Calculated properties

SrBa3P2N6 in P-3m1, trigonal by r2SCAN shifted to the HSE06 gap => calculated energy difference ΔE (absorption onset minus band gap) 1.69 eV, energy at which direct absorption first reaches 10 per micrometre 4.53 eV, coefficient of direct absorption for 589 nm light 0.00 per μm, limiting efficiency of a 0.5-micrometre-thick solar cell based on the direct absorption spectrum 1.3 %
TiAc2N3H in Immm, orthorhombic by r2SCAN shifted to the HSE06 gap => calculated energy difference ΔE (absorption onset minus band gap) 0.01 eV, energy at which direct absorption first reaches 10 per micrometre 1.94 eV, coefficient of direct absorption for 589 nm light 13 per μm, limiting efficiency of a 0.5-micrometre-thick solar cell based on the direct absorption spectrum 22.6 %